Simulation summary

* a shorted capacitor of polar (Pca21) Hf0.5Zr0.5O2 (001) between Ti(0001) electrodes, 8 cation planes thick, ordered alloy, hcp Ti strained to fit the film, abrupt single-domain model, polarization counted from cubic fluorite: HSE06 band edges on the r²SCAN+rVV10 line-up (remark: this method missed its lab check; the film became distorted at an interface) electron barrier (interface that the polarization points away from) 1.36 eV, electron barrier (interface that the polarization points toward) 0.87 eV, hole barrier (interface that the polarization points away from) 4.37 eV, hole barrier (interface that the polarization points toward) 4.87 eV
* bare TiO₂ anatase (101) surface, C atom (bonded to 3 H and N; one of 2 alike) of intact adsorbed SiMe3(NMe2), adsorbate coverage of 0.86 per nm²: r²SCAN+rVV10 shortest bond length C-H 1.09 Å, longest bond length C-H 1.10 Å, bond length C-N 1.49 Å, height above the adsorbate-free surface's top heavy atom 2.0 Å
* anion-doped polar o-HfO₂ with 3.12% of the anion sites occupied by N and 1.56% of the O sites vacant as charge compensation, Hf₃₂O₆₁N₂ supercell of a (001) film at -2% biaxial strain, uniform switching path where polar and spacer layers trade places in function: r²SCAN+rVV10 (remark: not checked against measurements) switching barrier 88.1 meV per formula unit, energy of the reversed state relative to the start, with the dopants left in place 38.7 meV per formula unit, spontaneous polarization (half the charge switched along c) 57.8 μC/cm²
* reaction Mo(CH2CHCH2)Cp(CO)2* → Mo(cyclo[CCHCHCHCH])(CH2CHCH2)(CO)2* + H* on Mo(321): r²SCAN+rVV10//rev-vdW-DF2 (remark: the same calculation in rev-vdW-DF2 missed its lab check) energy of the transition state relative to the gas-phase reactant -5.41 eV
* non-crystalline In–Ga–Zn oxide with [In]:[Ga]:[Zn] = 1:1:4, Zn atom (bonded to 5 O; 3.68 Å from the defect) at an O vacancy holding two H (charge +2; as one H on metal and a hydroxyl; the missing O was bonded to 1 In, 1 Ga and 2 Zn; nearest metals Ga at 1.9 Å, Zn at 2.0 Å, In at 2.6 Å, Ga at 3.3 Å and Zn at 3.5 Å): r²SCAN (remark: not checked against measurements; a learned potential made the glass; the structure isn't a minimum in HSE06; without the cell's charged background, about 0.2 eV higher per unit of positive charge; with the core hole its sign may differ) initial-state Zn 1s binding-energy shift (relative to its element's mean in the defect-free film) 0.16 eV, initial-state Zn 1s binding-energy shift (relative to the same atom without the defect) 0.21 eV
* amorphous In-Ga-Zn oxide (In:Ga:Zn = 5:1:6), hydroxyl's O at interstitial H (charge +1): r²SCAN with a full core hole (remark: such values missed their lab check; a learned potential made the glass; some sites aren't minima in HSE06; some sites include a lasting rearrangement of the glass) shift of the onset of the O K-edge absorption (relative to the same atom without the defect, mean over the 11 sites where it's bonded to 2 In and 1 Zn) 1.86 eV, shift of the onset of the O K-edge absorption (relative to the same atom without the defect, mean over the 7 sites where it's bonded to 3 In) 2.00 eV, shift of the onset of the O K-edge absorption (relative to the same atom without the defect, mean over the 8 sites where it's bonded to 1 In and 2 Zn) 1.85 eV, shift of the centroid of the O K-edge absorption (relative to the same atom without the defect, mean over 30 sites) 0.94 eV, shift of the centroid of the O K-edge absorption (relative to the same atom without the defect, lowest of 30 sites) 0.62 eV, shift of the centroid of the O K-edge absorption (relative to the same atom without the defect, highest of 30 sites) 1.57 eV
* Se vacancy with added 2 F near the interface of amorphous Al2O3 on monolayer WSe2, distance to interface 1 = 1.6 Å, in 1L-WSe₂: r²SCAN+rVV10 (remark: one site in one model; includes a wider rearrangement of the stack; not checked against measurements) passivation reaction energy (negative if exothermic) exchanging atoms with F2 molecules (Fermi level at mid-gap of monolayer WSe2) -8.12 eV, passivation reaction energy (negative if exothermic) from 2 HF, releasing H2 (Fermi level at mid-gap of monolayer WSe2) -2.49 eV
* bare monoclinic HfO2(-111), Cl atom (bonded to 2 Hf of the surface) of reacted SiMe2Cl2 (split into C2H6ClSi (on Hf and O) and Cl (on Hf)), coverage 0.76 per nm²: HSE06 ΔSCF on r²SCAN+rVV10 geometries (remark: its lab check passed, but had no case like this; other products may be lower) core-level Cl 2p3/2 binding energy (from the vacuum level of the adsorbate-free surface, calibrated to one measured line) 203.56 eV
* amorphous ternary oxide containing indium and zinc in a mole ratio of 1 to 3, In atom (bonded to 6 O; 3.70 Å from the defect) at an O vacancy holding one H (charge -1; as H on metal; the missing O was bonded to 3 In and 1 Zn; nearest metals Zn at 1.8 Å, In at 1.9 Å, Zn at 2.0 Å, In at 2.8 Å and In at 3.7 Å): r²SCAN (remark: such values missed their lab check, which had only other elements; a learned potential made the glass; it may ionize in a larger cell; metals trap two of the electrons, and in HSE06 such forms are almost never as stable as charge +1; includes a lasting rearrangement of the glass) quadrupole coupling C_Q of ¹¹⁵In 141 MHz, field-gradient asymmetry η 0.77
* amorphous ternary oxide containing gallium and zinc in a mole ratio of 1 to 2, Zn atom (neighbours O at 1.85, 1.85 and 1.91 Å; nearest metal Zn at 2.96 Å; 2.18 Å from the defect) at an O vacancy (charge +2; the missing O was bonded to 1 Ga and 2 Zn; nearest metals Zn at 1.8 Å, Ga at 1.9 Å, Zn at 2.2 Å, Ga at 3.1 Å and Zn at 3.4 Å): LAK ΔSCF on r²SCAN geometries (remark: not checked against measurements; a learned potential made the glass; includes a lasting rearrangement of the glass; without the cell's charged background, about 0.2 eV higher per unit of positive charge) core-level Zn 2p binding-energy shift (relative to its element's mean in the defect-free film) 0.93 eV
* diamond (C), substitutional selenium atom (Se_{C}), total magnetization (μB): 0 for q = 0, 1 for q = -1, metastable minimum for q = 0: HISS (remark: such values missed their lab check) vertical photoionization energy (electron release from charge -1) 0.62 eV, vertical emission energy if radiative (hole capture at charge -1) 5.40 eV
* otherwise clean Si0.5Ge0.5(001)-2×1, strained to the lattice of Si (−2.0%), reaction SH* → S* + H* (decomposition of an adsorbed fragment; the group's H moves to a surface Si atom that is two bonds from its site) at the two atoms of one dimer (Si-SH and Si-H), 2.36 nm² cell: RPBE//r²SCAN+rVV10 (remark: not checked against measurements; one random arrangement of the alloy; the reference surface relaxed to a lower form) reaction energy 0.18 eV, reaction energy (to the product, at the best site found) -0.28 eV
* amorphous ternary oxide containing indium and gallium in a mole ratio of 1 to 5, Ga atom (bonded to 4 O; 3.30 Å from the defect) at an O vacancy (charge +2; the missing O was bonded to 1 In and 2 Ga; nearest metals Ga at 2.1 Å, Ga at 2.3 Å, In at 2.4 Å, Ga at 3.1 Å and Ga at 3.2 Å): r²SCAN (remark: not checked against measurements; a learned potential made the glass; includes a lasting rearrangement of the glass; without the cell's charged background, about 0.2 eV higher per unit of positive charge; with the core hole its sign may differ) initial-state Ga 1s binding-energy shift (relative to its element's mean in the defect-free film) -0.25 eV, initial-state Ga 1s binding-energy shift (relative to the same atom without the defect) 0.19 eV
* tetragonal W₂N of β-Mo₂N type, bare (001) surface, ordered monolayer of the amine C12H27N (R-NH2 → RNH2*, R = dodecyl), surface density 5.46 molecules per nm², 1 in each cell: r²SCAN+rVV10 on rev-vdW-DF2 geometries (remark: this kind of calculation missed its lab check; such changes were mostly too negative) change in work function on coating -2.54 eV
* ordered Hf₀.₅Zr₀.₅O₂ in Pc, yttrium–vacancy complex (Y_{Zr}–Vac_{O}), O site, CN = 1 Hf + 2 Zr, ⟨d⟩ = 2.11 Å, M = 0 μB (q = -1) and 1 μB (q = -2), metastable geometry for q = -1: HSE (remark: one charge is never the lowest (negative U); the pair isn't bound at some charges; such barriers missed their lab check, and real ones can be far lower) classical capture barrier from the configuration-coordinate curves (electron capture at charge -1) 0.08 eV
* wurtzite AlN in P63mc, Sc on Al's site next to a vacancy of Al, charge 0, spin 3/2, about Cs symmetry, nucleus: N with 2 Al at 1.83 Å and 1 Sc at 2.00 Å, 3.23 Å from the atom with the most spin: PBEsol on HSE06 geometries isotropic ¹⁴N hyperfine coupling a 7.96 MHz, axial ¹⁴N hyperfine coupling b (A∥ = a + 2b) 6.52 MHz, quadrupole coupling eQVzz/h of ¹⁴N 3.52 MHz, net spin on the atom (in its Voronoi cell) 0.465 electrons